Calculated properties

- AlGaMo in Cmcm: HSE06 hybrid DFT computed band gap 0.00 eV
- Zr8Tl5C6 in P2/m: r2SCAN meta-GGA magnetic moment 0.00 μB per atom
- As₂SrZn₂ in P-3m1, elements: metals: r2SCAN meta-GGA energy of the cheapest swap of two unlike atoms 3.50 eV
- (110) La₂OSn surface in I-42d: r2SCAN meta-GGA work function 2.96 eV